| Crystal | Space group | System | Method | Remark | Result |
|---|---|---|---|---|---|
| NHNH adsorbed on Ir(100) | - | - | rev-vdW-DF2 | this method missed its lab check | adsorption energy E_ads (negative = bound) -3.26 eV; ΔEf [NH3(g)/H2(g) reference] -0.02 eV |
| a-InGaZnO (In:Ga:Zn = 3:1:2) | - | Zn atom (bonded to 4 O; 3.68 Å from the defect) at interstitial H (charge +1; as a hydroxyl; nearest metals Zn at 2.4 Å, In at 2.5 Å, Zn at 2.7 Å, In at 2.8 Å and Ga at 2.8 Å) | DFT-r2SCAN | not checked against measurements; a learned potential made the glass; without the cell's charged background, about 0.2 eV higher per unit of positive charge; with the core hole its sign may differ | initial-state chemical shift of the Zn 1s binding energy from its mean in the defect-free film 0.32 eV; initial-state zinc 1s core-electron binding energy minus that of the same atom without the defect 0.06 eV |
| rutile tin(IV) oxide | P4_2/mnm | In-In pair (In_Sn–In_Sn), charge 0, spin 1, about Cs symmetry, nucleus: Sn with 6 O at 2.01 to 2.16 Å, 5.13 Å from the atom with the most spin | DFT-HSE06 | - | Voronoi spin population of the atom -0.006 electrons; site-projected net spin of s character (PAW sphere) -0.003 electrons; atomic p spin population ρp (PAW sphere) -0.007 electrons; Nd↑ − Nd↓ in the atom's PAW sphere -0.003 electrons; f-orbital spin population in the atom's PAW sphere 0.001 electrons |
| zincblende gallium(III) antimonide | - | Ag at an interstitial site (Ag_i) | r2SCAN+rVV10 | - | QTAIM charge of the Ag atom with the defect in the +1 charge state 0.11 e |
| regular Si atom (as a self-trapping site) near the interface of SiO2 on Si3N4 | - | site in the amorphous Si3N4 film, 5.4 Å off interface 1, CN = 4 (N) | HISS | one site in one model; the glass itself may hold the carrier; the carrier is trapped on other atoms nearby; not converged with the cell's size; the same calculation in HSE06 missed its lab check | trap energy ET − EV for the -1/-2 transition, with respect to the a-Si3N4 valence band 4.71 eV |
| amorphous In-Zn oxide (In:Zn = 2:1) | - | O atom (neighbours In at 2.07 Å (which has 6 O), In at 2.17 Å (6 O), In at 2.18 Å (5 O), In at 2.30 Å (5 O); 3.93 Å from the defect) at an O vacancy holding one H (charge -1; as H on metal; the missing O was bonded to 4 In; nearest metals In at 2.0 Å, In at 2.2 Å, In at 2.3 Å, In at 2.6 Å and Zn at 3.5 Å) | r2SCAN ΔSCF | not checked against measurements; a learned potential made the glass; it may ionize in a larger cell; metals trap two of the electrons, and in HSE06 such forms are almost never as stable as charge +1; without the cell's charged background, about 0.2 eV higher per unit of positive charge | O 1s core-level binding energy shift relative to the O average in the defect-free film -0.04 eV |
| Au(111) slab, initially bare, with F surface coverage of 3.4 atoms per square nanometre | - | reaction HF(g) → F(surface) + 1/2 H2(g), lateral cell area of 0.87 nm² | r2SCAN+rVV10 | this method missed its lab check | ΔEr averaged over coverage from 0 to this value 0.83 eV |
| Te-doped AlAs (F-43m, 3.4×10²⁰ cm⁻³, 1.56% of As sites substituted) | - | periodically doped with neutral impurities, r2SCAN cell parameters from before doping, excluding SOC | DFT-r2SCAN | not checked against measurements | Fermi energy measured from the bottom of the conduction band for rigid filling of the undoped host bands with as many electrons 0.218 eV; rigid-band density of states at the Fermi level of the undoped host at the same electron concentration 2.6e+21 per eV per cm³ |
| amorphous GeSe | - | reaction Ge-Ge + H2S → Ge-SH + H-Ge of one molecule with one Ge-Ge bond, at one 2.5 Å bond picked for a low product and as typical, with the attacked Ge bonded to 3 Se and 1 Ge, and the leaving Ge to 4 Ge at angles of 82°, 107° and 112° to the bond | transition-state theory on r2SCAN+rVV10 | not checked against measurements; a learned potential made the glass; no tunnelling or back reaction | common logarithm of the preexponential factor A in s⁻¹ (T = 900 °C, zero-point contribution included) 12.9 |
| layered hexagonal (held flat) ZnO with S on 8.33% of the anion sites | - | relaxed lattice, Zn48O44S4 simulation cell | DFT (LDA) | not checked against measurements | total energy difference with respect to the wurtzite phase 162.5 meV per formula unit |
| 2×2 Al adatom structure of clean AlN(0001) | - | reaction N2H4(g) → NH2* + NH2* (dissociative adsorption; NH2 goes to the Al adatom and NH2 to the Al rest atom) at an adatom and the nearest rest atom (bare Al and bare Al), 1.00 nm² slab cell | HSE06-D3(BJ)//r2SCAN+rVV10 | r2SCAN+rVV10 missed its lab check on barriers | ΔE‡ measured from the infinitely separated reactants -1.16 eV; barrier for the reverse reaction 3.81 eV |
| amorphous In-Ga oxide (In:Ga = 1:5) | - | O atom (neighbours Ga at 1.87 Å (which has 5 O), Ga at 1.95 Å (6 O), Ga at 2.06 Å (6 O), Ga at 2.09 Å (5 O)), defect-free, quenched sample 2, 1 eV broadening, energy scale calibrated to ZnO's measured peak | r2SCAN with a full core hole | not checked against measurements; a learned potential made the glass | σ_peak (O K-edge absorption, 1st of 2 peaks) 1.20 Mb; O K-edge XAS peak cross-section (peak 2 of 2) 0.98 Mb |
| single interstitial Mg atom in a-CaMgSi2O6 | - | q = 0, ensemble mean over amorphous models, lowest-energy site in each | DFT-r2SCAN | not checked against measurements; a learned potential made the glass | solution energy relative to bulk Mg -0.38 eV; solution energy relative to a free Mg atom -2.09 eV |
| NO adsorbed on germanium (100)-(2×1) terminated with one Cl per dimer atom | - | undissociated, 0.78 molecules/nm² | ωB97M-V//r2SCAN+rVV10 | not checked against measurements; at best metastable, as a reacted form is lower in r2SCAN+rVV10 | adsorption energy (negative if bound) -0.07 eV |
| near-interfacial O vacancy in the Al2O3/GaAs(001) heterostructure (As-terminated substrate) | - | in amorphous Al2O3, 4.0 Å from interface 1, where the upper (001) face of GaAs, terminated by As, meets Al2O3, with 3 bonds to Al | TASK | one site in one model; one charge is only metastable; not converged with the cell's size; the same calculation in HSE06 missed its lab check | ε(+1/0) − E_VBM, GaAs -0.36 eV |
| Ru(CH2CHCHCH2)(PhEt) adsorbed on Ru(0001) precovered with 3.8 NH per nm² | - | 1.59 nm² cell, PhEt: ethylbenzene | rev-vdW-DF2 | a bond is so stretched that an adsorbate may be little more than its pieces | total net Bader charge summed over the adsorbate atoms -0.51 e; ΔWF on adsorption -0.65 eV |